r2SCAN+rVV10 predicts that the ligand transfer F* + SiCl4 → Cl* + SiFCl3, which hands Cl to a top Si atom (originally bonded to 3 N and 1 F) on F/NH-terminated β-Si3N4(0001) (6.0 F/nm², 6.0 NH/nm²) (1.50 nm² slab cell) has a new chlorine–silicon bond length in the product of 2.07 Å.
PBE0-D3(BJ)//ωB97X-D3(BJ) gives gaseous 4-NCC6H4NH2 (name: 4-aminobenzonitrile) a vertical ionisation energy (VIE) of 8.28 eV and an adiabatic ionisation energy of 8.04 eV.
rev-vdW-DF2 predicts that a substitutional S atom in the topmost atomic layer of the stepped Rh(211) surface (remark: this method missed its lab check on pure metals; reference state: run without spin, though it may be magnetic) has an energy change on moving the impurity to this site from an equivalent site 4.5 Å below the surface of -3.01 eV.
DFT (r2SCAN) gives a Ga atom (bonded to 4 O; 3.49 Å from the defect) at an O vacancy holding one H (charge -1; as H on metal; the missing O was bonded to 1 Ga and 2 Zn; nearest metals Ga at 1.8 Å, Zn at 2.1 Å, In at 2.5 Å, Zn at 3.0 Å and Zn at 3.4 Å) in amorphous form of InGaZnO4 (remark: not checked against measurements; a learned potential made the glass; metals trap two of the electrons, and in HSE06 such forms are almost never as stable as charge +1; includes a lasting rearrangement of the glass; without the cell's charged background, about 0.2 eV higher per unit of positive charge; with the core hole its sign may differ) an initial-state contribution to the Ga 1s binding energy shift from the average over Ga atoms in the defect-free film of 0.20 eV and a defect-induced initial-state shift in the Ga 1s binding energy of the same atom of -0.05 eV.
scalar-relativistic CCSD(T) predicts that a pair of neutral O and F atoms in vacuum (lowest state found, referenced to the free atoms) (remark: not checked against measurements) has an interatomic potential energy U(r) at r = 0.8 Å of 23.35 eV, an interatomic potential energy U(r) at r = 0.9 Å of 10.19 eV, an interatomic potential energy U(r) at r = 1 Å of 3.405 eV, an interatomic potential energy U(r) at r = 1.1 Å of 0.028 eV and an interatomic potential energy U(r) at r = 1.2 Å of -1.517 eV.
ωB97M-V//ωB97X-D3(BJ) gives gaseous Ge(NMe2)4 (name: tetrakis(dimethylamino)germane) (remark: not checked against measurements) a vertical ionisation energy (VIE) of 7.67 eV and an adiabatic ionisation energy of 7.22 eV.
rev-vdW-DF2 gives one aluminum atom incorporated in delta-phase Ni2Si at the silicon lattice site 3.1 Å below the (100) surface terminated by nickel (c > a > b cell setting) (remark: this method missed its lab check on pure metals; the clean slab may be magnetic) a substitution energy of Al for Si relative to bulk Al and bulk Si of 0.21 eV.
r2SCAN+rVV10 on rev-vdW-DF2 geometries gives an ordered monolayer of the sulfonic acid C12H26O3S (R-SO3H → RSO3* + H*, R = dodecyl, H* on a surface anion) on TiO2(101) (anatase, clean surface) (coverage 3.45 molecules nm⁻², 2 per surface cell) (remark: this kind of calculation missed its lab check; such changes were mostly too negative) a work function shift ΔΦ on coating (vacuum-level step, excluding band bending) of -0.49 eV.
LAK on r2SCAN geometries predicts that an O atom (bonded to 2 In and 1 Ga; 3.06 Å from the defect) at interstitial H (charge -1; as a hydroxyl; nearest metals Ga at 2.4 Å, In at 2.6 Å, In at 2.7 Å, Ga at 2.8 Å and Ga at 2.9 Å) in a-In-Ga-O (cation ratio In:Ga = 1:1) (remark: such values missed their lab check; a learned potential made the glass; the structure isn't a minimum in HSE06; metals trap two of the electrons, and in HSE06 such forms are almost never as stable as charge +1; includes a lasting rearrangement of the glass) has a ¹⁷O quadrupole coupling constant (C_Q) of 4.68 MHz.
ωB97M-V//ωB97X-D3(BJ) predicts that gaseous SiH3(iBu) (name: isobutylsilane) has a ΔE_relax (cation, neutral geometry → cation geometry) of -0.93 eV.
CCSD(T)//ωB97X-D3(BJ) gives the gas-phase ion-pair formation e⁻ + TaMe5 → TaMe4⁺ + CH3⁻ + e⁻ (remark: not checked against measurements) a reaction threshold energy from thermochemistry at 0 K of 8.10 eV.
B2GP-PLYP-D3(BJ)//ωB97X-D3(BJ) predicts that gaseous Mn(OAc) (name: (acetato)manganese) (remark: the quintet is spin-contaminated, so the true gap may differ much) has a ΔE_elec (quintet minus septet) of 0.59 eV.
rev-vdW-DF2//r2SCAN+rVV10 predicts that the rearranged hydroxylated hexagonal La2O3(0001) surface with OH groups, after substitution of Br for 5.0 OH per nm² (1.20 nm² slab cell) (remark: a rebuilt layer, which a real surface needn't reach) has a surface-modification-induced change in vacuum level relative to the electrostatic potential at the slab center of 2.56 eV.
optB88-vdW//r2SCAN+rVV10 gives NH3 adsorbed on a full inhibitor layer of butanethiol (bound by BuSH → C4H9* + S* + ½ H2; 2.7 per nm²) on bare tungsten(110) (in-plane cell area 1.48 nm²) (remark: r2SCAN+rVV10 missed its lab check on layers' densities and losses; includes a rearrangement of the surface) a molecular adsorption energy (negative if bound) of -0.37 eV.
r2SCAN+rVV10 predicts that an unsupported 8-cation-layer (001) slab cleaved from ferroelectric o-HfO2 (Pca21) (bulk polarization along c, pristine surfaces, named by the polarization of the unrelaxed slab) (remark: not checked against measurements) has a ΔE_bulk of the parent phase relative to the m-phase (P21/c) of 44.8 meV per cation.
optB88-vdW//rev-vdW-DF2 predicts that CH3C(C)C(CH)(CH3)O* dissociation to CH3C(C)C(C)(CH3)O* + H* at the (0001) surface of ruthenium (remark: the same calculation in rev-vdW-DF2 missed its lab check) has a transition-state energy relative to the adsorbed reactant of 0.33 eV.